DFT results

Crystal  Space group  Case  Theory  Remark  Result
SrSnSiS4  P21/m  (001) surface, ending in Sn over S, from the bulk band edges  r2SCAN meta-GGA  -  ionization potential 6.11 eV
HgxMg1−xS (x = 0.491)  F-43m, cubic  randomly substituted solid solution  r2SCAN+rVV10  -  volume 23.9 Å³/atom
4H-silicon carbide  -  Be(Si)-Sc(Si) associate  HSE06 hybrid DFT  Be_Si–Sc_Si can rearrange into a lower defect  net spin moment (charge 0) 1 μB; net spin moment (charge -1) 0 μB; net spin moment (charge -2) 1 μB; net spin moment (charge -3) 0 μB
Y8Si3AsTe4(01-12) surface  R-3m, rhombohedral  outermost layer 2 Y, subsurface Si2Te2 and, on the other side, outermost layer 2 Y, subsurface SiAsTe2  r2SCAN+rVV10  -  mean surface energy 0.82 J/m²; mean tensile surface stress averaged over directions 1.2 N/m
Ag2SnTe2S  Cmc21, orthorhombic  Ag(Sn)  r2SCAN+rVV10 with HSE06 band edges  further charges may be stable  transition level above valence band (0/-1) 0.03 eV; transition level below conduction band (0/-1) 0.56 eV; transition level above valence band (-1/-2) 0.37 eV; transition level below conduction band (-1/-2) 0.22 eV
rutile zinc difluoride  -  O(F)  r2SCAN with HSE06 band edges  further charges may be stable  emission width at 300 K (hole capture at charge -1) 0.68 eV
TmCd2(10-10) surface  P6/mmm, hexagonal  outermost layer Cd, subsurface Tm  r2SCAN meta-GGA  -  tensile surface stress averaged over directions 1.9 N/m
manganese carbodiimide(10-14) surface  R-3m, rhombohedral  outermost layer N, subsurface MnC  r2SCAN meta-GGA  -  outer atoms move out from slab middle (N) -0.39 Å